Calculated properties

PBE+D3(BJ) run on NbSSe (P-3m1), sheet, 3 layers finished: ⟨dNN⟩ = 2.508 Å, separation of the outermost nuclei along the surface normal = 15.51 Å, avg. interlayer spacing = 6.129 Å